formula, case, functional, remark, largest free energy barrier at 25 °C measured from the reactants or any preceding minimum [kJ/mol], "log10 k (Eyring, per bond, k in s⁻¹, 25 °C, 1 M etchant)"
hydrolytic cleavage of the silicon–oxygen bond of the SiO₂ model compound Si(OH)₃-OSiH₃ facilitated by aqueous NH₃, "extra explicit waters: 3, etchant: 1 M, mechanism: associative", LC-ωPBE-D3(BJ)/SMD//B3LYP-D4, this method missed its lab check, 64.7, 1.5